PBEsol predicts that ZrVS4 [Pc] (spin-paired calculation) has a calculated band-gap energy of 0.0 eV.